BaLaS2F in P4/nmm, -1% biaxial strain in the (100) plane by DFT-PBEsol -> strain energy 1.503 meV per atom, average in-plane normal stress (+ tensile, − compressive) -0.961 GPa